First-principles data

According to HSE06 on r²SCAN geometries, a Zn atom (bonded to 4 O; 2.50 Å from the defect) at interstitial H (charge +1; as a hydroxyl; nearest metals Zn at 2.4 Å, Zn at 2.4 Å, Zn at 2.5 Å, Ga at 2.6 Å and Zn at 2.6 Å) in amorphous InGaZnO_x (In/Ga/Zn molar ratio 1/3/6) (remark: such values missed their lab check; a learned potential made the glass) has a ⁶⁷Zn quadrupolar coupling constant C_Q of -30.6 MHz.

At the HSE06 level, a Ga atom (bonded to 3 O at 1.83 to 1.89 Å and 1 N at 1.91 Å; bonded to the added N; 2.7 Å into the amorphous InGaZnO4 from the interface) at an O vacancy with added N (charge 0; spin moment 1 μB; 1.3 Å into the amorphous InGaZnO4 from the interface) in a stack of a-SiO₂/a-InGaZnO₄ stack (remark: one small model of the interface) shows a ground-state intrinsic atomic orbital (IAO) charge on the gallium atom of 1.01 e.

At the HSE06 on r²SCAN geometries level, a Zn atom (bonded to 4 O; 3.53 Å from the defect) (the lower in coupling of 2 such) at an O vacancy (charge 0; the missing O was bonded to 3 In; nearest metals In at 1.9 Å, In at 2.0 Å, In at 2.6 Å, Ga at 2.7 Å and Ga at 3.2 Å) in amorphous InGaZnO_x (In/Ga/Zn molar ratio 2/1/3) (remark: such values missed their lab check; a learned potential made the glass) shows a ⁶⁷Zn quadrupolar coupling constant C_Q of 25.5 MHz.

According to r2SCAN, a Te interstitial in zinc-blende cadmium(II) telluride (charge 0) (remark: such values missed their lab check, which had only other elements) has an initial-state chemical shift of the Te 3d binding energy with respect to the defect-free host, averaged over 2 atoms located 4.9 Å from the center of the defect of 0.09 eV, an initial-state chemical shift of the Cd 3d binding energy with respect to the defect-free host, averaged over 2 atoms located 5.3 Å from the center of the defect of 0.00 eV and an initial-state chemical shift of the Cd 3d binding energy with respect to the defect-free host, averaged over 2 atoms located 5.4 Å from the center of the defect of -0.01 eV.

According to r²SCAN+rVV10, the AbC BaC structure of the antiparallel (AP) bilayer with MgCl₂ above PtSe₂ (sites lettered from the bottom, anions in capitals, strained to a common lattice) (remark: not checked against measurements) has a calculated energy band gap of 1.55 eV.

At the HISS level, a substitutional Sn impurity at the Ti site in anatase titania (net spin 1 μB at charge +1 and 0 μB at charge 0) (remark: such values missed their lab check) shows an E_em for electron capture at q = +1 (vertical, if radiative) of 1.80 eV.

According to r2SCAN, C at the coincidence interface of Cu(111) with W(110) (one solute atom per 1.11 nm², matched at 10:8 surface cells, rotated by 5.3°, W strained by -0.3% and -2.3%) (remark: not checked against measurements; an idealized interface, with no sites tried inside the W; the conductor would break within itself first) has a ΔE_FS of an interstitial solute, bulk Cu site to Cu fracture surface (negative if bound) of -0.31 eV.

At the B3LYP-D4/C-PCM level, the second intermediate in the aqueous cleavage of the Ge-O bond of GeF3-OSi(OH)3 (a cluster model of a silicate of Ge) by HCl (3 further explicit waters, etchant at 1 mol/L, its parts already together, associative path; at this point: adduct) shows a distance between the central Ge and the leaving O of 1.834 Å, a new Ge–Cl bond length of 2.270 Å and a ∠(new bond, bond to LG) of 93 deg.

According to r²SCAN on HSE06 geometries, a substitutional Pd impurity at the Al site in wurtzite aluminium nitride (charge -1, spin 1, about Cs symmetry, nucleus: N with 4 Al at 1.90 to 1.91 Å, 3.04 Å from the atom with the most spin) (remark: in a test radical the isotropic part was over 25% off the all-electron value) has an isotropic ¹⁴N hfcc of 4.96 MHz and a ¹⁴N anisotropic hyperfine constant b (A∥ = a + 2b) of 0.85 MHz.

According to r²SCAN+rVV10, the Ir_3 cluster on fluorinated α-Al₂O₃(0001) (15.3 bridging F/nm²) (unreacted with the surface) (remark: this method missed its lab check) has a relative energy of the upright or heaped isomer with respect to the flat-lying isomer of -0.20 eV.

At the RPBE on r²SCAN geometries level, Cd on B's site in TaB2 (space group P6/mmm) (remark: not checked against measurements) shows a defect formation energy of dissolved Cd, chemical potentials fixed by bulk Cd and bulk B of 6.75 eV.

According to r²SCAN+rVV10, the ligand transfer F* + Zn(CH3)2 → CH3* + ZnF(CH3), which hands CH3 to a top Al atom (originally bonded to 4 F and 2 O) on non-crystalline AlOF (1.39 nm² cell) (remark: one site of one small amorphous model; the starting site has a lower form) has a C-Al distance of the newly formed bond in the product of 1.93 Å.

At the r2SCAN level, interstitial O near the interface of amorphous Hf0.5Zr0.5O2 on amorphous SiO2 (5.8 Å into the amorphous Hf0.5Zr0.5O2 from interface 2, bonded to 2 O at charge +2, bonded to 1 Hf + 2 Zr at charge -2, Fermi level at the VBM of amorphous Hf0.5Zr0.5O2, against O2 molecules) (remark: one site in one model; not checked against measurements) shows a ΔE_f, charge state 0 of 0.77 eV.

At the HSE06 level, a substitutional F impurity at the S site paired with a substitutional C impurity at the S site in 2H-molybdenum(IV) sulfide (space group P6₃/mmc, No. 194) (2H polytype, at the measured lattice, charge 0, C3v symmetry, local vibrational mode: the 2nd highest of 2, 2-fold degenerate) shows a vibrational frequency in the harmonic approximation of 627 cm-1.

At the optB88-vdW//rev-vdW-DF2 level, the reaction H2O* → OH* + H* on Si-terminated IrSi(011) (axes b < a < c) precovered with 5.1 OH per nm² (1.57 nm² cell) (remark: the same calculation in rev-vdW-DF2 missed its lab check on clean surfaces' barriers; the layer rearranges into a higher form than its reference, and a lower one may exist) shows an E_TS − E(separately adsorbed products) of 0.99 eV.

At the transition-state theory on rev-vdW-DF2//r²SCAN+rVV10 level, the etch step F2(g) → F (on a further Ge) + F (on the site's neighbour Si and a further Ge), with the surface's Si-Ge parted (the first reaction of F2 near the Si-Si back bond of (*Si)2SiF2; once the site has reacted with 1 F2) on F/Si₀.₅Ge₀.₅(100)-(2×1) at a coverage of one F on each dimer atom (near the site: one Si that starts bonded to Si at 2.33, Ge at 2.39, Ge at 2.39 and Ge at 2.40 Å, 1.22 nm² cell) (remark: r2SCAN+rVV10 missed its lab check on barriers; another bond may react more easily; one random arrangement of the alloy) shows a log10 of the reaction rate per free site in s⁻¹ from the gas phase at 1 Torr and 25 °C of 4.2, a log10 of the reaction rate per free site in s⁻¹ from the gas phase at 1 Torr and 250 °C of 3.8 and a log10 of the reaction rate per free site in s⁻¹ from the gas phase at 1 Torr and 600 °C of 3.7.

At the rev-vdW-DF2 level, the breakdown of surface-bound CCHCHCC to adsorbed CHCHC and C2 fragments on (010)-oriented ScSi (Sc/Si surface termination, unit cell edges c < a < b) (remark: not checked against measurements) shows a reaction energy for separately adsorbed reactants and products of -0.15 eV.

According to rev-vdW-DF2, the reaction Al(EtCp)(CH3)* → Al(EtCp)* + CH3* on Al/Ru-terminated RuAl(110) has an Al–C distance in the transition state, breaking bond of 2.53 Å, an imaginary frequency of the transition state (magnitude, rigid slab) of 158 cm-1, a net Bader charge of the adsorbate at the transition state of 0.12 e and a ΔE_ZPE‡ for the forward reaction of -0.02 eV.

At the binary-encounter-Bethe (BEB) theory on Hartree-Fock orbitals with an ωB97M-V threshold level, gaseous BFBr2 (name: dibromofluoroborane) (remark: this method missed its lab check) shows a peak electron-impact total ionization cross section (TICS) of 9.65 Å².

At the HISS level, N_O-H complex near the a-Al₂O₃/a-InGaZnO₄ interface (6.6 Å into the amorphous InGaZnO4 from interface 2) (remark: one site in one model; includes a wider rearrangement of the stack; an unsure charge correction; the passivant doesn't stay bonded at the defect; its depth differs with its charge; not checked against measurements) shows a binding energy E_b referenced to an isolated H atom, positive for a bound state, for the Fermi level at the valence band maximum of amorphous InGaZnO₄ of 5.80 eV and an E_bind of H (isolated-atom reference, positive = stable against loss of the atom), E_F at mid-gap of amorphous InGaZnO₄ of 4.03 eV.

According to r²SCAN+rVV10, a free-standing (-111) film of 6 cation layers cut from monoclinic (P21/c) HfO2 (bare, doped with 2 Y for Hf and 1 O vacancy per 44 Å² cell, dopants in the outermost cation layer) (remark: this method missed its lab check) has an Y segregation energy relative to the slab centre (negative if favourable) of -1.236 eV per Y.

At the DD-PBE0 on HSE06 geometries level, interstitial Rh in wurtzite GaN (space group P63mc) (charge +2, spin 1/2, about Cs symmetry, nucleus: Ga with 4 N at 1.82 to 2.11 Å and 1 Rh at 2.30 Å, 2.3 Å from the atom with the most spin, mean of 2 alike) shows an e²qQ/h for ⁶⁹Ga of -66.5 MHz and a net spin within the atom's Voronoi cell of -0.003 electrons.

At the optB88-vdW//rev-vdW-DF2 level, the reaction Al(N(CH3)2)2(CH3O)* → Al(N(CH3)2)2* + CH3O* on Al-terminated D023-ZrAl3(110) (remark: the same calculation in rev-vdW-DF2 missed its lab check) shows a forward barrier E_a,fwd, referenced to the adsorbed reactant of 0.78 eV and an E_TS − E(gas-phase reactant) of -2.68 eV.

At the RPBE//rev-vdW-DF2 level, the dissociation of adsorbed SiH₂I₂ into adsorbed SiHI₂ and H on the Br-covered, Si-terminated TaSi₂(101̄2) surface (7.9 Br nm⁻²) (1.53 nm² cell) (remark: the layer has a lower arrangement that the search missed; the surface itself rearranges; the layer rearranges into a higher form than its reference, and a lower one may exist; may include a further rebuilding of the surface; the barrier may be far too high, as the top wasn't joined to the reactant; no saddle, as the path falls straight to the products) shows a top of the proposed energy profile, with the gas-phase reactant as the zero of energy of 3.67 eV.

At the ωB97X-D3(BJ) level, the gas-phase reaction MoCp2 + SiH3NHSiH3 → MoH(N(SiH3)2)Cp2 (second reactant: a molecular model of an imide bridge; surface modeled: silicon nitride) shows a charge on the molybdenum centre in the product by Hirshfeld partitioning of 0.50 e.

At the HSE06 at r²SCAN's lattice level, Ti on Mg's site next to interstitial H in MgO (space group Fm-3m) (charge 0, C3v symmetry, local vibrational mode: the 2nd highest of 2, 2-fold degenerate) shows a vibrational frequency in the harmonic approximation of 1571 cm-1.

According to DD-PBE0 on HSE06 geometries, a substitutional Hg impurity at the Ge site in rutile germanium oxide (charge +1, spin 1/2, about D2h symmetry, nucleus: Ge with 6 O at 1.83 to 1.91 Å, 3.5 Å from the atom with the most spin, mean of 4 alike) has a ⁷³Ge NQCC (eQV_zz/h) of 26.4 MHz and a net spin within the atom's Voronoi cell of 0.000 electrons.

At the HSE06 level, a substitutional Sn impurity at the La site in hexagonal lanthanum(III) oxide (space group P3̄m1, No. 164) (net spin 1 μB at charge 0 and 0 μB at charge -1) (remark: one charge is never the lowest (negative U); the host also self-traps holes; such energies were too low in their lab check) shows a vertical optical emission energy, defect to valence band, charge -1 before capture of 1.39 eV and a vertical photoionisation energy for hole release from charge state 0 of 3.93 eV.

According to transition-state theory on PBEsol with r²SCAN+rVV10's prefactor, a lone Ag adatom at a square-microfaceted A step on Os(0001) (remark: the same calculation in r2SCAN+rVV10 missed its lab check on barriers) has a per-path rate constant for adatom hopping on the terrace at 25 °C of 2e+10 s⁻¹ and a per-path rate constant for adatom hopping on the terrace at 100 °C of 4.5e+10 s⁻¹.

According to r²SCAN on rescaled PBEsol geometries, a free-standing 0.79 nm thick (0001) film of Co (space group P63/mmc) (4 atomic layers, with 9.6 O atoms/nm² adsorbed in an ordered layer on the top face, 300 K, current along [11-20]) (remark: not checked against measurements) has a ballistic-limit G/W (chemical potential shift Δμ = -0.2 eV) of 7.45 G₀/nm, a ballistic-limit G/W (chemical potential shift Δμ = -0.1 eV) of 7.97 G₀/nm, a ballistic-limit G/W (chemical potential shift Δμ = +0.1 eV) of 7.87 G₀/nm and a ballistic-limit G/W (chemical potential shift Δμ = +0.2 eV) of 8.27 G₀/nm.

At the RPBE on r²SCAN geometries level, Zn_Ti in a-Ti₄₂Si₈N₅₀ (mean over sites) (remark: not checked against measurements; a learned potential made the glass; sites were chosen for an easy hop of the host's atom) shows a binding energy to a neighboring Ti vacancy (positive = attractive) of 0.23 eV and an energy barrier for hopping into an adjacent Ti vacancy of 0.25 eV.

According to PBEsol, the band of the symmetric C-H stretch of CH3 bonded to C (2 modes per cell) at the reacting site after the step O-H* + Ru(EtCp)(dmpd) → O-Ru(dmpd)* + EtCpH (dmpd = 2,4-dimethylpentadienyl) on α-cristobalite SiO2(101) with 4.9 single silanols per nm² (1.6 nm² cell) (remark: such values missed their lab check in r2SCAN+rVV10; the product may have lower forms) has an intensity-weighted mean harmonic frequency of 2945 cm-1.